bare (001) surface of the monoclinic polymorph of HfO₂, ordered monolayer of the phosphonic acid C10H6F17O3P (R-PO(OH)2 → RPO3H* + H*, R = 1H,1H,2H,2H-perfluorodecyl, H* on a surface anion), 2-molecule cell, 2.53 molecules/nm² by rev-vdW-DF2 (remark: not checked against measurements; protons moved, so the layer isn't quite the equation's product; includes a rearrangement of the surface) -> SAM formation energy per molecule vs the unfunctionalized surface and gas-phase precursor (negative if exothermic) -4.49 eV, SAM formation energy per area vs the unfunctionalized surface and gas-phase precursor (favorable when negative) -11.3 eV/nm²
bare monoclinic WO3(001), ordered monolayer of the amine C8H19N (R-NH2 → RNH2*, R = octyl), 3.69 molecules per nm², 2 per cell by BEEF-vdW on rev-vdW-DF2 geometries (remark: not checked against measurements) -> SAM formation energy per molecule vs the unfunctionalized surface and gas-phase precursor (negative if exothermic) -1.52 eV
unmodified tungsten (110), ordered monolayer of the phosphonic acid C6H7O3P (R-PO(OH)2 → RPO3* + H2, R = phenyl), 2-molecule cell, 4.04 molecules/nm² by BEEF-vdW on rev-vdW-DF2 geometries (remark: not checked against measurements) -> SAM formation energy per molecule vs the unfunctionalized surface and gas-phase precursor (negative if exothermic) -3.34 eV, Φ_bare 5.07 eV
bare Mo(110), ordered monolayer of the alkyne C20H38 (R-C≡CH → RCC* + ½ H2, R = octadecyl), 4.09 molecules per nm², 2 per cell by BEEF-vdW on rev-vdW-DF2 geometries (remark: not checked against measurements) -> SAM formation energy per molecule vs the unfunctionalized surface and gas-phase precursor (negative if exothermic) -4.20 eV, Φ_bare 4.80 eV
bare anatase TiO2(101), ordered monolayer of the carboxylic acid C12H24O2 (R-COOH → RCOO* + H*, R = undecyl, H* on a surface anion), 3.45 molecules per nm², 2 per cell by BEEF-vdW on rev-vdW-DF2 geometries (remark: not checked against measurements) -> SAM formation energy per molecule vs the unfunctionalized surface and gas-phase precursor (negative if exothermic) -1.58 eV
unmodified copper (111), ordered monolayer of the carboxylic acid C9H18O2 (R-COOH → RCOO* + ½ H2, R = octyl), 1-molecule cell, 3.64 molecules/nm² by r2SCAN+rVV10 on rev-vdW-DF2 geometries (remark: not checked against measurements) -> SAM formation energy per molecule vs the unfunctionalized surface and gas-phase precursor (negative if exothermic) -1.41 eV, Φ_bare 4.95 eV
OH-terminated α-quartz SiO₂(0001) with 9.7 geminal OH groups per nm², ordered monolayer of the silanetriol C8H20O3Si (O-H* + R-Si(OH)3 → O-Si(OH)2R* + H2O, R = octyl), 1-molecule cell, 4.87 molecules/nm² by BEEF-vdW on rev-vdW-DF2 geometries (remark: not checked against measurements; the silanes aren't cross-linked) -> SAM formation energy per molecule vs the unfunctionalized surface and gas-phase precursor (negative if exothermic) -0.75 eV
unmodified cobalt (0001), ordered monolayer of the phosphonic acid C4H11O3P (R-PO(OH)2 → RPO3* + H2, R = butyl), 1-molecule cell, 3.17 molecules/nm² by optB88-vdW on rev-vdW-DF2 geometries (remark: not checked against measurements) -> SAM formation energy per molecule vs the unfunctionalized surface and gas-phase precursor (negative if exothermic) -1.83 eV
bare Cu2O(111), ordered monolayer of the alcohol C8H18O (R-OH → RO* + H*, R = octyl, H* on a surface anion), 4.84 molecules per nm², 3 per cell by BEEF-vdW on rev-vdW-DF2 geometries (remark: not checked against measurements; a non-stoichiometric surface may be more stable; not every molecule is bonded to the surface; protons moved, so the layer isn't quite the equation's product; includes a rearrangement of the surface) -> SAM formation energy per molecule vs the unfunctionalized surface and gas-phase precursor (negative if exothermic) -1.29 eV
clean α-Al₂O₃(0001) surface, ordered monolayer of the amine C12H27N (R-NH2 → RNH2*, R = dodecyl), 2-molecule cell, 3.41 molecules/nm² by BEEF-vdW on rev-vdW-DF2 geometries (remark: not checked against measurements) -> SAM formation energy per molecule vs the unfunctionalized surface and gas-phase precursor (negative if exothermic) -2.18 eV
unmodified rhodium (111), ordered monolayer of the thiol C4H10S (R-SH → RS* + ½ H2, R = butyl), 1-molecule cell, 4.02 molecules/nm² by BEEF-vdW on rev-vdW-DF2 geometries (remark: not checked against measurements) -> SAM formation energy per molecule vs the unfunctionalized surface and gas-phase precursor (negative if exothermic) -1.73 eV, Φ_bare 5.35 eV
unmodified tantalum (110), ordered monolayer of the phosphonic acid C12H27O3P (R-PO(OH)2 → RPO3* + H2, R = dodecyl), 1-molecule cell, 4.35 molecules/nm² by optB88-vdW on rev-vdW-DF2 geometries (remark: not checked against measurements) -> SAM formation energy per molecule vs the unfunctionalized surface and gas-phase precursor (negative if exothermic) -5.29 eV